According to r2SCAN meta-GGA, BaCa4Co2N4 (barium calcium cobalt nitride) (P4/ncc, tetragonal) has an electron effective mass mn* (density of states) of 2.6 m₀, an effective density of states in the conduction band at 300 K of 1.1e+20 cm^-3, a gap to the next-higher conduction band in the same spin channel of 0.00 eV, a hole effective mass of 32 m₀, a valence-band density-of-states effective mass of 14 m₀ and a Nv at 300 K of 1.3e+21 cm^-3.
At the r²SCAN+rVV10 level, C13H17NO2Se (P-1, triclinic) shows an electron effective mass mn* (density of states) of 5.8 m₀, an effective density of states in the conduction band at 300 K of 3.5e+20 cm^-3, an energy separation to the next conduction band of 0.09 eV, a hole effective mass of 11 m₀, a valence-band density-of-states effective mass of 6.8 m₀ and a Nv at 300 K of 4.4e+20 cm^-3.
At the r²SCAN+U+rVV10 level, SnV3Cl8 (tin vanadium chloride) (R-3m, rhombohedral) shows an electron effective mass mn* (density of states) of 5.2 m₀, an effective density of states in the conduction band at 300 K of 3e+20 cm^-3, a gap to the next-higher conduction band in the same spin channel of 0.01 eV, a hole effective mass of 5.8 m₀, a valence-band density-of-states effective mass of 5.3 m₀ and a Nv at 300 K of 3.1e+20 cm^-3.
At the r²SCAN+rVV10 level, EuGa2Br8 (europium gallium bromide) (C2/m, monoclinic) shows an electron effective mass mn* (density of states) of 0.28 m₀, an effective density of states in the conduction band at 300 K of 3.8e+18 cm^-3, a gap to the next-higher conduction band in the same spin channel of 0.68 eV, a separation between the spin-up and spin-down conduction band minima of 0.10 eV, a valence-band density-of-states effective mass of 34 m₀ and a Nv at 300 K of 5e+21 cm^-3.
At the r²SCAN+rVV10 level, Rb2TcI4Br2 (C2/m, monoclinic) shows an electron effective mass mn* (density of states) of 4.3 m₀, an effective density of states in the conduction band at 300 K of 2.3e+20 cm^-3, a gap to the next-higher conduction band in the same spin channel of 0.01 eV, a hole effective mass of 0.91 m₀, a valence-band density-of-states effective mass of 1.5 m₀ and a Nv at 300 K of 4.5e+19 cm^-3.
At the r2SCAN meta-GGA level, RbTa(PO4)2 (C2/m) shows an electron effective mass mn* (density of states) of 2.4 m₀, an effective density of states in the conduction band at 300 K of 9.3e+19 cm^-3, an energy separation to the next conduction band of 0.16 eV, a hole effective mass of 4.3 m₀, a valence-band density-of-states effective mass of 5.8 m₀ and a Nv at 300 K of 3.5e+20 cm^-3.
At the r²SCAN+rVV10 level, C10H13Cl3S2Se (P-1) shows an electron effective mass mn* (density of states) of 14 m₀, an effective density of states in the conduction band at 300 K of 1.3e+21 cm^-3, an energy separation to the next conduction band of 0.00 eV, a hole effective mass of 22 m₀, a valence-band density-of-states effective mass of 12 m₀ and a Nv at 300 K of 1e+21 cm^-3.
At the r2SCAN meta-GGA level, Ba2RhH5 (barium rhodium hydride) (I4mm, tetragonal) shows an electron effective mass mn* (density of states) of 2.4 m₀, an effective density of states in the conduction band at 300 K of 9.6e+19 cm^-3, an energy separation to the next conduction band of 0.81 eV, a hole effective mass of 2.3 m₀, a valence-band density-of-states effective mass of 5.7 m₀ and a Nv at 300 K of 3.4e+20 cm^-3.
According to r²SCAN+rVV10, C22H18O6 (C2, monoclinic) has an electron effective mass mn* (density of states) of 11 m₀, an effective density of states in the conduction band at 300 K of 9.5e+20 cm^-3, an energy separation to the next conduction band of 0.25 eV, a hole effective mass of 7.0 m₀, a valence-band density-of-states effective mass of 5.6 m₀ and a Nv at 300 K of 3.3e+20 cm^-3.
According to r2SCAN meta-GGA, KAuH2 (Pnma) has an electron effective mass mn* (density of states) of 1.3 m₀, an effective density of states in the conduction band at 300 K of 3.6e+19 cm^-3, an energy separation to the next conduction band of 0.18 eV, a hole effective mass of 5.3 m₀, a valence-band density-of-states effective mass of 7.5 m₀ and a Nv at 300 K of 5.1e+20 cm^-3.
According to r2SCAN meta-GGA, KEu(SO4)2 (P-1, triclinic) has an electron effective mass mn* (density of states) of 7.6 m₀, an effective density of states in the conduction band at 300 K of 5.2e+20 cm^-3, a gap to the next-higher conduction band in the same spin channel of 0.01 eV, a separation between the spin-up and spin-down conduction band minima of 4.01 eV, a hole effective mass of 15 m₀ and a valence-band density-of-states effective mass of 11 m₀.
At the r²SCAN+U+rVV10 level, LiBiMnCl6 (P-31c) shows an electron effective mass mn* (density of states) of 2.0 m₀, an effective density of states in the conduction band at 300 K of 7.3e+19 cm^-3, a gap to the next-higher conduction band in the same spin channel of 0.03 eV, a hole effective mass of 7.3 m₀, a valence-band density-of-states effective mass of 15 m₀ and a Nv at 300 K of 1.5e+21 cm^-3.
According to r²SCAN+U, Na2NiF5 (sodium nickel fluoride) (C2/c, monoclinic) has an electron effective mass mn* (density of states) of 21 m₀, an effective density of states in the conduction band at 300 K of 2.5e+21 cm^-3, a gap to the next-higher conduction band in the same spin channel of 1.44 eV, a hole effective mass of 20 m₀, a valence-band density-of-states effective mass of 18 m₀ and a Nv at 300 K of 2e+21 cm^-3.
At the r2SCAN meta-GGA level, Na2Sc(CO3)(PO4) (P21/m) shows an electron effective mass mn* (density of states) of 11 m₀, an effective density of states in the conduction band at 300 K of 8.7e+20 cm^-3, an energy separation to the next conduction band of 0.00 eV, a hole effective mass of 38 m₀, a valence-band density-of-states effective mass of 25 m₀ and a Nv at 300 K of 3.1e+21 cm^-3.
According to r2SCAN meta-GGA, Na4PtIn3O8 (sodium platinum indium oxide) (C2/m, monoclinic) has an electron effective mass mn* (density of states) of 0.99 m₀, an effective density of states in the conduction band at 300 K of 2.5e+19 cm^-3, a gap to the next-higher conduction band in the same spin channel of 0.40 eV, a hole effective mass of 13 m₀, a valence-band density-of-states effective mass of 11 m₀ and a Nv at 300 K of 9.6e+20 cm^-3.
According to r2SCAN meta-GGA, CdFeCr4S8 (F-43m) has an electron effective mass mn* (density of states) of 1.1 m₀, an effective density of states in the conduction band at 300 K of 2.8e+19 cm^-3, a gap to the next-higher conduction band in the same spin channel of 0.04 eV, a separation between the spin-up and spin-down conduction band minima of 0.19 eV, a hole effective mass of 2.5 m₀ and a valence-band density-of-states effective mass of 4.7 m₀.
At the r²SCAN+U level, calcite-type VBO3 (R-3c) shows an electron effective mass mn* (density of states) of 1.9 m₀, an effective density of states in the conduction band at 300 K of 6.4e+19 cm^-3, a gap to the next-higher conduction band in the same spin channel of 0.70 eV, a separation between the spin-up and spin-down conduction band minima of 1.51 eV, a hole effective mass of 6.2 m₀ and a valence-band density-of-states effective mass of 12 m₀.
At the r2SCAN meta-GGA level, AuGeP (R3m, rhombohedral) shows an electron effective mass mn* (density of states) of 0.60 m₀, an effective density of states in the conduction band at 300 K of 1.2e+19 cm^-3, an energy separation to the next conduction band of 1.79 eV, a hole effective mass of 0.34 m₀, a valence-band density-of-states effective mass of 0.96 m₀ and a Nv at 300 K of 2.3e+19 cm^-3.
At the r²SCAN+U+rVV10 level, KSnVCl6 (P312) shows an electron effective mass mn* (density of states) of 4.1 m₀, an effective density of states in the conduction band at 300 K of 2.1e+20 cm^-3, a gap to the next-higher conduction band in the same spin channel of 1.54 eV, a separation between the spin-up and spin-down conduction band minima of 1.49 eV, a hole effective mass of 1.8 m₀ and a valence-band density-of-states effective mass of 1.8 m₀.
According to r2SCAN meta-GGA, Ba2EuTaO6 (barium europium tantalum oxide) (R-3, rhombohedral) has an electron effective mass mn* (density of states) of 4.3 m₀, an effective density of states in the conduction band at 300 K of 2.3e+20 cm^-3, a gap to the next-higher conduction band in the same spin channel of 3.21 eV, a separation between the spin-up and spin-down conduction band minima of 3.05 eV, a hole effective mass of 2.7 m₀ and a valence-band density-of-states effective mass of 3.4 m₀.
At the r²SCAN+rVV10 level, C7H11N3O4 (P21, monoclinic) shows an electron effective mass mn* (density of states) of 10 m₀, an effective density of states in the conduction band at 300 K of 8.2e+20 cm^-3, an energy separation to the next conduction band of 0.00 eV, a hole effective mass of 6.4 m₀, a valence-band density-of-states effective mass of 6.1 m₀ and a Nv at 300 K of 3.8e+20 cm^-3.
At the r²SCAN+U level, NiMnV4O12 (nickel manganese vanadium oxide) (C2, monoclinic) shows an electron effective mass mn* (density of states) of 5.3 m₀, an effective density of states in the conduction band at 300 K of 3.1e+20 cm^-3, a gap to the next-higher conduction band in the same spin channel of 0.00 eV, a separation between the spin-up and spin-down conduction band minima of 0.06 eV, a hole effective mass of 27 m₀ and a valence-band density-of-states effective mass of 12 m₀.
At the r2SCAN meta-GGA level, Cm2O2Se (P-3m1, trigonal) shows an electron effective mass mn* (density of states) of 0.70 m₀, an effective density of states in the conduction band at 300 K of 1.5e+19 cm^-3, a gap to the next-higher conduction band in the same spin channel of 0.30 eV, a hole effective mass of 1.0 m₀, a valence-band density-of-states effective mass of 2.2 m₀ and a Nv at 300 K of 8.3e+19 cm^-3.
According to r2SCAN meta-GGA, RhPTe (P213, cubic) has an electron effective mass mn* (density of states) of 5.7 m₀, an effective density of states in the conduction band at 300 K of 3.4e+20 cm^-3, an energy separation to the next conduction band of 0.00 eV, a hole effective mass of 0.33 m₀, a valence-band density-of-states effective mass of 1.7 m₀ and a Nv at 300 K of 5.8e+19 cm^-3.